Computed values

Crystal	Space group	Case	Theory	Result
GeNbPt	No. 11	-	r²SCAN	cell volume per atom 16 Å^3/atom
Rh2AgSn4	R-3m	-	PET-MAD-S 1.6 (machine-learned potential)	cell volume per atom 21 Å^3/atom
CNNbTi(110) surface	No. 12	slab thickness = 7.8 Å	r²SCAN+rVV10	electron work function 3.2 eV
Se3Ti2(010) surface	No. 11	slab thickness = 8.8 Å	PET-OMat-S (machine-learned potential)	surface energy σ 0.6 J/m2
CsNO3Os	No. 62	-	HSE06	computed bandgap 4.5 eV
Al2NiRu	No. 123	-	r²SCAN	cell parameter a 4.075 Å; c 3.009 Å; density 7.101 g cm⁻³; mean distance to the closest neighbouring atom 2.533 Å; average distance from Ni to its 8 nearest neighbors 2.533 Å
Cu9LiNi2	No. 164	-	HSE06	ΔEf 0.0 eV/atom
MoO11Ta2W	No. 160	-	HISS	computed bandgap 4.9 eV